Calculated properties

## amorphous gallium zinc oxide with an atomic Ga:Zn ratio of 1:2, O atom (bonded to 1 Ga and 2 Zn; 2.98 Å from the defect) at an O vacancy holding two H (charge +2; as one H on metal and a hydroxyl; the missing O was bonded to 2 Ga and 1 Zn; nearest metals Ga at 1.8 Å, Ga at 1.9 Å, Zn at 2.3 Å, Zn at 2.7 Å and Zn at 3.6 Å)
HSE06 on r²SCAN geometries results
remark: such values missed their lab check; a learned potential made the glass
NQCC C_Q for ¹⁷O: 4.54 MHz

## gas-phase reaction MoO2F2 → MoO2F + F
a collision-limit estimate on CCSD(T)//PBE0-D3(BJ) with Lindemann falloff results
remark: not checked against measurements
log10 of the upper-bound rate coefficient in s⁻¹ (300 °C, 100 Pa N2 buffer gas): -32.1

## product complex for the gas-phase ligand-exchange reaction Ga(CH3)3 + Al(C2H5)3 → Ga(C2H5)(CH3)2 + Al(C2H5)2(CH3), singlet
ωB97M-V//ωB97X-D3(BJ) results
remark: not checked against measurements
ΔH_298 with respect to the isolated reactants: -66.6 kJ mol⁻¹

## a-InGaZnO (In:Ga:Zn = 3:1:1), O atom (bonded to 2 In and 1 Zn at 1.97 to 2.07 Å), defect-free, quenched sample 2
r2SCAN results
remark: such values missed their lab check; a learned potential made the glass
NQCC C_Q for ¹⁷O: 4.29 MHz
EFG asymmetry parameter η: 0.47

## Ru(dmbd)(CO)3 adsorbed on Ru(0001), dmbd: 2,3-dimethylbutadiene
rev-vdW-DF2 results
remark: a ligand is bound by another atom than usual; some starts fell apart, so it may be short-lived
shortest Ru_ads–Ru_surf distance: 2.61 Å
nearest surface Ru distance from adsorbate C: 2.04 Å
nearest surface Ru distance from adsorbate O: 2.25 Å
r_max(Ru–C), adsorbate-internal bonds: 2.35 Å
d_max(C-C) within the adsorbate: 1.51 Å
Ru–O bond length in the adsorbate: 2.30 Å

## single Si-for-Ni substitution 3.3 Å deep in the Ni/Si-terminated NiSi(010) slab, axes b < a < c
rev-vdW-DF2 results
height of the silicon atom over the uppermost atoms of the pristine surface: -3.25 Å
Si displacement from the ideal lattice site: 0.08 Å
shortest distance from the Si atom to another Si atom: 2.42 Å
shortest Si–Ni distance: 2.55 Å
QTAIM charge of Si: 0.10 e
maximum host-atom displacement: 0.23 Å

## second transition state in the aqueous cleavage of the Ge-Ge bond of Ge(GeH3)(OH)2-GeH3 (a cluster model of germanium) by HF with HCl, 3 further explicit waters, etchant at 1 mol/L, its parts already together, associative path; at this point: Ge-Ge breaks and 2 H transfers
ωB97M-V/SMD//B3LYP-D4 results
Wiberg bond index of the Ge–Ge bond to the leaving group: 0.08
IAO atomic charge at the Ge centre: 1.37 e
charge of the departing Ge atom in the intrinsic atomic orbital basis: -0.37 e

## N/Cu(111) with 1.5 N atoms nm⁻² adsorbed on the originally clean surface, 0.66 nm² cell
r²SCAN+rVV10 results
mean Bader charge on adsorbed N coordinated to 3 Cu at the fcc site: -0.97 e
mean length of the bonds from added N in a face-centred cubic (fcc) hollow to its 3 Cu neighbours: 1.817 Å